First-principles data

r2SCAN molecular dynamics gives one impact of a neutral 5 eV Cl atom on reconstructed F-terminated a-SiO$_2$ surface (incident along the normal, on a line that passes 0.56 Å from F 1.4 Å below the top and 0.92 Å from Si 2.3 Å below the top, slab at 0 K, depths below the host's highest atom, negative above it) (remark: the total energy wasn't well conserved; one trajectory, not a mean; a learned potential made the glass) a potential energy gained by the system at time 1.3 fs of -0.05 eV, a potential energy gained by the system at time 13.3 fs of -0.05 eV, a potential energy gained by the system at time 25.5 fs of 0.66 eV, a potential energy gained by the system at time 36.1 fs of 2.13 eV, a potential energy gained by the system at time 44.8 fs of 1.51 eV and a potential energy gained by the system at time 82.2 fs of 2.72 eV.

HISS gives a hydrogen interstitial (H$_\text{i}$) in cubic Y$_2$O$_3$ (net spin 1 μB at charge 0 and 0 μB at charge -1, in a metastable form at charge 0) (remark: one charge is never the lowest (negative U); such barriers missed their lab check, and real ones can be far lower) a classical thermal barrier for electron capture from the 1D configuration-coordinate model, starting charge state 0 of 0.86 eV and a Marcus electron-capture barrier, q = 0 of 1.01 eV.

r2SCAN+rVV10 predicts that the 180° DW on (010) in o-Hf$_{0.833}$La$_{0.083}$Ta$_{0.083}$O$_2$ (Pca21) (with the tetragonal pattern kept and the polar layers in register, one random arrangement of 216 sites) has an average bond length of Hf in the domain interior of 2.154 Å, an average bond length of La in the domain interior of 2.424 Å, an average bond length of Ta in the domain interior of 2.068 Å, an avg. Hf bond length, DW region of 2.147 Å, an avg. La bond length, DW region of 2.466 Å and an avg. Ta bond length, DW region of 2.005 Å.

RPBE gives Mn diffusion along the (10-11)[1-210] symmetric tilt grain boundary in hcp Ru (remark: the same calculation in r2SCAN missed its lab check) a segregation energy, E$_{seg}$, with respect to the most stable bulk site in Ru (negative for attraction) of -0.25 eV.

r2SCAN meta-GGA predicts that antipolar o-Hf$_{0.5}$Zr$_{0.5}$O$_2$ (Pbca) with Ce substituted at 12.5% of the cation sites (clamped to the polar phase's (111) plane at 0% biaxial strain, in its own lowest orientation, one quasi-random Hf14Zr14Ce4O64 cell) (remark: not checked against measurements) has an energy relative to the polar o-phase (Pca2_1) film of -2.3 meV per formula unit.

G0W0@ωB97X-D3(BJ)//ωB97X-D3(BJ) gives gaseous GaMe2(SiCl3) (name: dimethyl(trichlorosilyl)gallium) (remark: not checked against measurements) an ionization energy of occupied level 14, counted from the highest, degenerate levels grouped of 26.1 eV and an ionization energy of occupied level 15, counted from the highest, degenerate levels grouped of 26.2 eV.

rev-vdW-DF2//r2SCAN+rVV10 predicts that RuO$_4$/GaN(10-10), clean surface (coverage 1.01 per nm², reacted: split into RuO3 (on Ga and N) and O (on Ga), 1 Ru-O bond opened) (remark: not checked against measurements; other products may be lower) has a reactive adsorption energy from the gas (negative if exothermic) of -1.89 eV.

r2SCAN+rVV10 on rescaled r2SCAN geometries gives interstitial I in TiAl3 (I4/mmm) (I takes a site of Al and pushes that atom out, under 1 bar of I2, if no compound forms) (remark: not checked against measurements; the lowest interstitial has a host atom off its site, which may take a high barrier to reach; a lower, broken-up form of the interstitial isn't counted) a log10 of the iodine solubility (atoms per host atom) at 100 °C of -71.6, a log10 of the iodine solubility (atoms per host atom) at 400 °C of -41.9 and a log10 of the iodine solubility (atoms per host atom) at 800 °C of -28.0.

TASK predicts that the hydrogen interstitial (H_i) in the vicinity of the SiO$_2$–4H-SiC(1-100) interface (1.8 Å into the 4H-SiC from interface 2, bonded to 1 Si at charge +1, bonded to 1 Si at charge -1) (remark: one site in one model; shallow levels aren't counted; includes a wider rearrangement of the stack; involves a charge that breaks a bond of the interface's own; the defect moves or rebonds away from this site) has a stable charge state q at E$_F$ = E$_V$ (4H-SiC) of 1 e and an equilibrium charge state at E$_F$ = E$_C$ in 4H-SiC of -1 e.

TASK predicts that a Ge vacancy near the SiO$_2$/Ge(001) interface (3.4 Å into the Ge from interface 1, at a site bonded to 4 Ge) (remark: one site in one model; one charge is only metastable; a nearby site is lower; a lower state of another sort isn't counted; not converged with the cell's size; the same calculation in HSE06 missed its lab check) has a thermodynamic charge-state transition energy (+1/0) from the top of the germanium valence band of -0.21 eV and a thermodynamic charge-state transition energy (0/-1) from the top of the germanium valence band of -0.20 eV.

LAK on r2SCAN geometries predicts that a Zn atom (bonded to 4 O; 3.66 Å from the defect) at an O vacancy with one H 4.2 Å away (charge -1; as H on metal; the missing O was bonded to 2 In and 2 Zn; the metals nearest to the vacant site are In at 1.6 Å, Zn at 2.0 Å, Zn at 2.5 Å, In at 3.1 Å and Zn at 3.3 Å) in a-In-Zn-O (cation ratio In:Zn = 1:2) (remark: such values missed their lab check; a learned potential made the glass; it may ionize in a larger cell; metals trap two of the electrons, and in HSE06 such forms are almost never as stable as charge +1; the sign means little, as η is near 1) has a ⁶⁷Zn quadrupolar coupling constant C_Q of 22.2 MHz.

r2SCAN molecular dynamics predicts that the recoil ejection of SiCl(NH2) from the surface of HCl-modified (3.4 nm⁻²) reconstructed a-Si$_3$N$_4$ surface with NH$_2$ and NH (kick along the outward normal to the group SiCl(NH2) as a whole, which has 2 Si-N bonds to the surface and whose Si lies 1.89 Å below the highest atom, 1.16 nm² cell at 0 K) (remark: not checked against measurements; a learned potential made the glass) has an estimated kinetic energy of outward center-of-mass motion of escaped SiCl(NH$_2$) for a recoil of 17.62 eV of 3.00 eV and an estimated kinetic energy of outward center-of-mass motion of escaped SiCl(NH$_2$) for a recoil of 18.24 eV of 4.44 eV.

RPBE//rev-vdW-DF2 gives the reaction Rh(acac)(cod)* → Rh(cyclo[CH2CH2CHCHCH2CHCHCH])(acac)* + H* on Rh(111) precovered with 5.7 CO per nm² (1.57 nm² cell, acac: acetylacetonate, cod: 1,5-cyclooctadiene) (remark: any barrier to entering the layer is left out) a TS energy vs. gas-phase reactant of 2.34 eV.

HSE06 on r2SCAN+rVV10 geometries predicts that HfO$_2$:Ti (Pca2₁, Ti on 12.5% of cation sites) ((111) film at -2% biaxial strain, one quasi-random Hf28Ti4O64 cell, uniform polarization reversal through the tetragonal structure) (remark: not checked against measurements; the tetragonal structure is distorted) has a switching barrier E$_b$ of 34.1 meV per formula unit.

r2SCAN with HSE06 band edges gives a molybdenum interstitial (Mo$_\text{i}$) in ordered In$_{0.5}$Al$_{0.5}$P (P-4m2) (remark: a lower state may be missing) a lowest stable defect charge state of 0.00 e.

optB88-vdW//rev-vdW-DF2 gives the reaction IrCl(CO)3* → Ir(CO)3* + Cl* on Al/Ir-terminated IrAl(110) precovered with 15.6 Ir per nm² (1.02 nm² cell) (remark: the same calculation in rev-vdW-DF2 missed its lab check on clean surfaces' barriers) a TS energy vs. gas-phase reactant of -3.86 eV.

r2SCAN+rVV10 predicts that Sn-doped monoclinic ZrO$_2$ (P21/c) with 6.25% of cation sites substituted (clamped to the polar phase's (001) plane at +2% biaxial strain, in its own lowest orientation, one quasi-random Zr30Sn2O64 cell) has a mean Born dynamical charge of Sn of 4.57 e, a mean Born dynamical charge of Zr of 5.29 e and a mean Born dynamical charge of O of -2.62 e.

r2SCAN meta-GGA predicts that B on Si's site next to Mg on Si's site in 4H-SiC (P63mc) (4H polytype, charge -2, C1 symmetry, local vibrational mode: the 3rd highest of 3, mostly of atoms other than the defect's B, in a phonon gap) has a kinetic energy fraction of the mode localized on a C neighbor at 1.66 Å from the defect B of 0.28, a kinetic energy fraction of the mode localized on a C neighbor at 1.80 Å from the defect B of 0.18, a kinetic energy distribution (KED) fraction for the B atom in the defect of 0.05, a kinetic energy fraction of the mode localized on a C neighbor at 1.77 Å from the defect B of 0.03 and a kinetic energy fraction of the mode localized on a C neighbor at 1.76 Å from the defect B of 0.02.

r2SCAN with HSE06 band edges gives a gold interstitial (Au$_\text{i}$) in inverse spinel Zn$_2$SnO$_4$ (P4$_1$22) (remark: a lower state may be missing; the guest may have taken a host atom's site; a further charge may be stable; a charge may not be stable; the carriers may be the host's own) a highest thermodynamically stable charge state of 5 e.

r2SCAN meta-GGA gives zirconium diffusion via vacancies in Ta$_2$C (P-3m1) (on Ta's site, paired with a vacancy of Ta) a QTAIM (Bader) net atomic charge of Zr at the saddle point of 1.23 e, a Zr magnetic moment at the saddle point of 0 Bohr magnetons, a V$_{rel}$ (saddle point) of 3.2 Å³, a minimum Zr-C distance at the transition state of 2.06 Å and a minimum Zr-Ta distance at the transition state of 2.57 Å.

rev-vdW-DF2 predicts that the ferromagnetic Ni(100) surface with one top-plane Ni atom replaced by Si (remark: this method missed its lab check on pure metals) has an energy to replace one nickel atom with silicon, using solid silicon and ferromagnetic solid nickel as reservoirs of -1.80 eV and a segregation energy E$_{seg}$ with respect to the same type of site at a depth of 5.2 Å (negative if this site is favoured) of -0.21 eV.

r2SCAN with HSE06 band edges + a hydrogenic model with r2SCAN's band mass gives bromine incorporated on the oxygen sublattice (BrO) in WO$_3$ (P2$_1$/c) (on the 4e site with 2 W neighbours at a mean 1.97 Å) (remark: the host's gap is unsure; this method missed its lab check) a (+/0) level relative to the valence band maximum of 3.09 eV and a (+/0) level's depth below the conduction band minimum of 0.01 eV.

r2SCAN+rVV10 predicts that antipolar orthorhombic (Pbca) ZrO2 with N on 1.56% of the anion sites and H on 1.56% of the anion sites (stress-free, Zr32O62NH cell) (remark: not checked against measurements) has a minimum pseudocubic lattice parameter of 5.034 Å, a length of the middle pseudocubic axis of 5.092 Å and a largest pseudocubic lattice parameter of 5.258 Å.

HSE06 on r2SCAN geometries gives an O atom (bonded to 1 In, 1 Ga and 2 Zn; 3.09 Å from the defect) at interstitial H (charge +1; as a hydroxyl; nearest metals Ga at 2.4 Å, Zn at 2.5 Å, Ga at 2.7 Å, Zn at 2.8 Å and In at 2.9 Å) in amorphous In-Ga-Zn oxide (In:Ga:Zn = 1:1:2) (remark: such values missed their lab check; a learned potential made the glass) a nuclear quadrupole coupling constant C_Q of ¹⁷O of 3.05 MHz.

harmonic transition-state theory on rev-vdW-DF2 gives the reaction Hf(NH2)Cp2* → HfCp2(NH)* + H* on Hf/N-terminated HfN(100) (remark: this method missed its lab check on barriers; an adsorbate's ring lies on the surface, and has nearly left its metal) a common logarithm of the rate constant of the back reaction in s⁻¹ per site, at 300 °C and unit coverages of -0.3.

r2SCAN ΔSCF on r2SCAN+rVV10 geometries predicts that a Si atom (bonded to 4 O) of intact adsorbed Si(OEt)4 on adsorbate-free Ge(100) with buckled Ge-Ge dimers in a p(2×2) arrangement (coverage 0.78 per nm²) (remark: not checked against measurements) has a core-level Si 2p3/2 binding-energy shift (relative to Si bonded to 4 O in gaseous Si(OEt)4) of 0.33 eV, an initial-state part of the Si 2p3/2 shift (relative to Si bonded to 4 O in gaseous Si(OEt)4) of 1.68 eV and a final-state (screening) part of the Si 2p3/2 shift (relative to Si bonded to 4 O in gaseous Si(OEt)4) of -1.35 eV.

r2SCAN on HSE06 geometries predicts that Si on Zr's site next to Sr on Zr's site in monoclinic ZrO2 (P21/c) (charge -1, spin 1/2, about C1 symmetry, nucleus: Zr with 7 O at 2.08 to 2.27 Å, 2.27 Å from the atom with the most spin) (remark: this charge is never the stable one) has a ⁹¹Zr nuclear quadrupole coupling constant (NQCC) of -34.6 MHz and a site spin magnetisation (Voronoi-cell integration) of -0.015 electrons.

DFT-LDA predicts that polar orthorhombic (Pca21) ZrO2 with Ti on 12.5% of the cation sites ((111) film at 0% biaxial strain, one quasi-random Zr28Ti4O64 cell, uniform polarization reversal with the polar and spacer layers swapping roles) (remark: not checked against measurements) has a switching barrier E$_b$ of 38.7 meV per formula unit, a relative energy of the reversed state (initial state = 0, dopants not redistributed) of 0.6 meV per formula unit and a P$_s$ along c (ΔP/2) of 57.4 μC/cm².

ωB97M-V/SMD//B3LYP-D4 with 12 explicit outer waters predicts that the aqueous [Co(C$_2$H$_8$N$_2$)$_3$]²⁺ ion (octahedral, quartet, ligand bound by 6 amine N; ligand, in any protonation state: ethylenediamine) has a total IAO charge of the explicit outer hydration shell of 0.16 e.

HSE06 on r2SCAN+rVV10 geometries predicts that antipolar orthorhombic (Pbca) HfO$_2$ doped with 12.5 cat.% La, charge-compensated by oxygen vacancies on 3.12% of the O sites (clamped to the polar phase's (001) plane at 0% biaxial strain, in its own lowest orientation, one quasi-random Hf28La4O62 cell) (remark: not checked against measurements) has an energy relative to the polar o-phase (Pca2_1) film of 2.7 meV per formula unit.

DFT (PBEsol) gives antipolar orthorhombic (Pbca) ZrO2 with La on 6.25% of the cation sites and Ta on 6.25% of the cation sites (clamped to the polar phase's (001) plane at -2% biaxial strain, in its own lowest orientation, one quasi-random Zr28La2Ta2O64 cell) (remark: not checked against measurements) a minimum pseudocubic lattice parameter of 4.984 Å, a length of the middle pseudocubic axis of 5.171 Å and a largest pseudocubic lattice parameter of 5.271 Å.

harmonic transition-state theory on r2SCAN+rVV10//rev-vdW-DF2 gives the reaction Ir(EtCp)(chd)* → Ir(chd)* + (EtCp)* on Ir(211) precovered with 5.5 H per nm² (1.82 nm² cell, chd: 1,3-cyclohexadiene) (remark: the same calculation in rev-vdW-DF2 missed its lab check on clean surfaces' barriers; may be too fast, as any rise to the separated fragments isn't counted) a log10 of the reactive sticking probability at 300 °C, assuming no blocking by the layer of 0.0.